PBE0-D3(BJ) predicts that the gas-phase reaction Ir(acnac)3 → Ir(acnac)2 + acnac (acnac: 4-methylamino-3-penten-2-onato) has a d(Ir-N) to the leaving ligand in the reactant of 2.047 Å, a d(Ir-O) to the leaving ligand in the reactant of 2.019 Å, an overall Wiberg-Mayer bond order between the leaving ligand and the rest of the complex of 0.88, a Q_Bader(L), L = leaving ligand, reactant geometry of -0.50 e and a vertical bond dissociation energy, electronic energy only of 562 kJ mol⁻¹.
PBE0-D3(BJ) predicts that the gas-phase reaction Ir(Me-amd)(chd) → Ir(chd) + Me-amd (Me-amd: N,N'-dimethylacetamidinato, chd: 1,3-cyclohexadiene) has a d(Ir-N) to the leaving ligand in the reactant of 2.067 Å, an overall Wiberg-Mayer bond order between the leaving ligand and the rest of the complex of 0.88, a Q_Bader(L), L = leaving ligand, reactant geometry of -0.44 e and a vertical bond dissociation energy, electronic energy only of 540 kJ mol⁻¹.